Calculated properties

gas-phase reaction e + MgClI → MgCl + I⁺ + 2e by ωB97M-V//ωB97X-D3(BJ) (remark: not checked against measurements) → 0 K thermochemical threshold energy 13.71 eV
gaseous carbon tetrachloride (CCl4), C atom (bonded to 4 Cl), molecule in vacuo by PBEsol ΔSCF on r²SCAN+rVV10 geometries → vacuum-referenced C 1s core-level binding energy calibrated against one experimental peak 296.58 eV, C 1s core-level shift with respect to C bound to 4 H atoms in gaseous CH4 5.74 eV
interstitial H in amorphous In-Ga-Zn oxide (In:Ga:Zn = 2:1:2), charge -1, as a hydroxyl whose O is bonded to Zn at 2.04 Å, Zn at 2.08 Å, In at 2.26 Å, with the next O 1.64 Å from H by r²SCAN (remark: a learned potential made the glass; this method's wavenumbers just missed their lab check) → harmonic O-H stretching frequency 3204 cm⁻¹, O–H distance 0.989 Å, Bader charge of H 0.62 e
dissociation AlH(Me-amd)* → AlH* + Me-amd* on the Ir(111) surface, Me-amd: N,N'-dimethylacetamidinate by harmonic transition-state theory on r²SCAN+rVV10//rev-vdW-DF2 (remark: the same calculation in rev-vdW-DF2 missed its lab check on barriers) → log10(k_rev/s⁻¹) at 300 °C, per site at unit coverages 10.5
As2Se3 with an amorphous structure, reaction As-Se + H2O → As-OH + H-Se of one molecule with one As-Se bond, averaged over 3 representative bonds by rev-vdW-DF2 on r²SCAN+rVV10 geometries (remark: the same calculation in r2SCAN+rVV10 missed its lab check on reaction energies; a learned potential made the glass; at some sites the attacked bond doesn't fully break) → product-state energy with the free molecule plus empty glass as the zero of energy (negative = more stable) 0.74 eV
amorphous Al2O3 with a surface OH density of 7.2 nm⁻², surface O atom (bonded to H and 2 Al, and to Hf of the adsorbate; donating an H bond to O; 1.3 Å below the adsorbate-free surface's top heavy atom) beside intact adsorbed HfI4, coverage = 0.90/nm2 by r²SCAN on r²SCAN+rVV10 geometries (remark: one small patch, and a learned potential made the glass; the surface is metastable, as it has a lower form; a bond of the surface opens) → ground-state Bader charge of O -1.55 e, atoms-in-molecules (AIM) charge on O with the core vacancy present and its charge counted -0.97 e
breakup of surface-bound SiBr3N(CH3)2 into surface-bound SiBr2N(CH3)2 and Br fragments on (021)-oriented, Si-terminated C49 TiSi2 (crystal axes chosen so that a < c < b) by RPBE//rev-vdW-DF2 → ETS − E(gas-phase reactant) 1.03 eV
P42/nmc tetragonal Hf0.5Zr0.5O2 containing 6.25% tin on the metal sites, coherent with the (111) plane of the polar phase at 0% biaxial strain, in its own most stable orientation, one SQS supercell (Hf15Zr15Sn2O64) by HSE06 on r²SCAN+rVV10 geometries (remark: not checked against measurements) → computed band gap (counting any defect levels) 5.8 eV
ZnO:S (wurtzite, 2.08% of anion sites substituted), fully relaxed Zn48O47S supercell by HSE06 (remark: not checked against measurements) → a 3.260 Å, cell parameter c 5.242 Å
gas-phase ion-pair formation e⁻ + Mo(NtBu)2Me2 → Mo(NtBu)Me2⁻ + NtBu⁺ (rearranged) + e⁻ by ωB97M-V//ωB97X-D3(BJ) (remark: not checked against measurements; a ground state's spin is unsure) → 0 K thermochemical threshold energy 10.12 eV
amorphous InGaZnO_x (In/Ga/Zn molar ratio 2/1/1), O atom (neighbours Ga at 1.92 Å (which has 5 O), In at 2.05 Å (5 O), In at 2.16 Å (6 O); 2.69 Å from the defect) at interstitial H (charge -1; as H on metal; nearest metals Zn at 1.5 Å, Ga at 2.1 Å, In at 2.6 Å, In at 3.2 Å and Ga at 3.5 Å) by LAK on r²SCAN geometries (remark: such values missed their lab check; a learned potential made the glass; usually not the lowest form at this charge) → oxygen-17 quadrupolar coupling C_Q 4.58 MHz, electric field gradient asymmetry parameter 0.20
gas-phase reaction Mo(CO)5(N2) → Mo(CO)5 + N2 by a collision-limit estimate on ωB97M(2)//PBE0-D3(BJ) (remark: not checked against measurements) → common logarithm of an upper bound on the high-pressure-limit rate constant in s⁻¹ at 200 °C 8.0, common logarithm of an upper bound on the high-pressure-limit rate constant in s⁻¹ at 300 °C 9.6, common logarithm of an upper bound on the high-pressure-limit rate constant in s⁻¹ at 400 °C 10.8